Formula & Space group & System & Method & Remark & Result & observed \\
\hline
triclinic Co$_{2}$NiPdSi$_{4}$ & #1 & superlattice with 1/1 periodicity & LAK & - & electronic DOS in a window of about ±0.4 eV centered on the Fermi energy 0.350 states/eV per atom & - \\
orthorhombic YNiPtB$_{2}$C & #67 & superlattice with 1/1 periodicity & WC & - & electronic DOS in a window of about ±0.4 eV centered on the Fermi energy 0.378 states/eV per atom & - \\
hexagonal SnCdTe$_{2}$ & #186 & - & sX-LDA & - & computed bandgap 0.4 eV & - \\
orthorhombic Zr$_{2}$Mn$_{2}$Co$_{2}$SnPb & #31 & superlattice with 2/2 periodicity & r2SCAN & - & unit-cell parameter a 4.589 angstrom; cell length b 9.162 angstrom; unit-cell parameter c 6.428 angstrom; average distance d$_{avg}$ from Pb to the 8 nearest atoms 2.835 angstrom & - \\
hexagonal titanium(III) nitride (TiN) & #189 & - & RPA@r²SCAN & - & ΔH$_{f}$ -1.3 eV/atom & TiN (Fm-3m): formation enthalpy -337.86 kJ/mol (298 K) \\
cubic UNi$_{4}$Sn & #216 & - & PET-OMat-S (machine-learned potential) & - & volume per atom 14 Å3/atom & - \\
Sc2SeSF2 & Pmm2 & 3 + 3 superlattice & HSE06 & - & average distance d$_{avg}$ from Se to the 13 nearest atoms 2.971 angstrom & - \\
trigonal NiSnBi$_{2}$ & #156 & - & HSE06 & doubtful: it includes the strain energy of another functional's geometry & ΔH$_{f}$ 0.3 eV/atom & - \\
NiAuAg2 & R3m & - & PBEsol+DMFT & - & largest lasting magnetic moment of any d shell in the paramagnetic regime 0.504 μ_B; maximum equal-time d-shell moment 1.026 μ_B; mass enhancement factor 2.741 & - \\
tetragonal ZrSnSi$_{2}$O$_{8}$ & #82 & superlattice with 1/1 periodicity & AM05 & - & electron band mass 0.46 m_0 & - \\
monoclinic ordered Sc$_{0.25}$Ga$_{0.25}$In$_{0.25}$Al$_{0.25}$N & #6 & superlattice with 1/1 periodicity & LAK & - & median photon energy hν for optical transitions 6.969 eV & - \\
MgCoPtSi2 & Amm2 & 2 + 2 superlattice & PBEsol & - & electronic DOS in a window of about ±0.4 eV centered on the Fermi energy 0.494 states/eV per atom & - \\
rhombohedral Ba$_{2}$La$_{4}$FeCo & #160 & superlattice with 1/1 periodicity & LDA & doubtful: it includes the strain energy of another functional's geometry & ΔH$_{f}$ 0.1 eV/atom & - \\
tetragonal Ba$_{4}$PbP & #123 & - & PBEsol & - & electronic DOS in a window of about ±0.4 eV centered on the Fermi energy 0.610 states/eV per atom; Hill-averaged shear modulus G$_{H}$ 9.69 GPa; Young's modulus (Voigt–Reuss–Hill average) 25.74 GPa; elastic constant C$_{11}$ 39.33 GPa; elastic constant C$_{12}$ 22.26 GPa; elastic constant C$_{13}$ 12.25 GPa & - \\
monoclinic SrCoPdGa & #11 & superlattice with 2/2 periodicity & r2SCAN & - & electronic DOS in a window of about ±0.4 eV centered on the Fermi energy 0.507 states/eV per atom; degree of spin polarisation around E$_{F}$ -23.17 %; maximum local spin moment 1.724 μ_B & - \\
MnRuP4 & P2/m & - & MS-PBEl & - & electronic DOS in a window of about ±0.4 eV centered on the Fermi energy 0.265 states/eV per atom; degree of spin polarisation around E$_{F}$ -89.38 %; maximum local spin moment 1.133 μ_B & - \\
orthorhombic Cs$_{2}$PdBi$_{2}$ & #63 & - & HSE06 & - & ΔH$_{f}$ -0.5 eV/atom & - \\
orthorhombic HfScGa$_{4}$ & #47 & superlattice with 1/1 periodicity & r2SCAN & - & crystallographic density D$_{x}$ 8.118 g/cm³; mean nearest-neighbour distance 2.623 angstrom; unit-cell parameter a 3.266 angstrom; cell length b 4.260 angstrom; unit-cell parameter c 7.386 angstrom; average distance d$_{avg}$ from Sc to the 14 nearest atoms 2.997 angstrom & - \\
monoclinic IrRuO$_{4}$ & #14 & superlattice with 1/1 periodicity & r2SCAN & - & crystallographic density D$_{x}$ 10.26 g/cm³; mean nearest-neighbour distance 1.983 angstrom; unit-cell parameter a 4.874 angstrom; cell length b 4.873 angstrom; unit-cell parameter c 4.871 angstrom; conventional unit cell angle β 90.03 deg & - \\
MoAs & P-6m2 & - & MACE-MPA-0 (machine-learned potential) & - & volume per atom 16 Å3/atom & - \\
cubic KFeO$_{3}$ & #221 & - & OFR2 & - & electronic DOS in a window of about ±0.4 eV centered on the Fermi energy 0.398 states/eV per atom; degree of spin polarisation around E$_{F}$ -52.47 %; maximum local spin moment 2.584 μ_B & - \\
trigonal Zr$_{3}$Ti$_{3}$CN$_{2}$ & #157 & superlattice with 1/1 periodicity & MACE-MPA-0 (machine-learned potential) & - & Hill-averaged shear modulus G$_{H}$ 56.35 GPa; Young's modulus (Voigt–Reuss–Hill average) 149.1 GPa; maximum zone-centre phonon frequency ω$_{max}$ of the modelled cell 479.1 cm-1; ν (Hill average) 0.323; aggregate compressional wave velocity V$_{P}$ 6.107 km s⁻¹; shear sound speed (polycrystalline) 3.124 km s⁻¹ & - \\
triclinic FePtCo$_{2}$Mn$_{4}$Pd$_{4}$ & #1 & superlattice with 2/2 periodicity & r2SCAN & not the ground state & computed bandgap 0.0 eV & - \\
Sr2Pd4ZnGe3 & P-4m2 & - & vdW-DF3-opt1 & doubtful: it includes the strain energy of another functional's geometry & ΔH$_{f}$ -0.7 eV/atom & - \\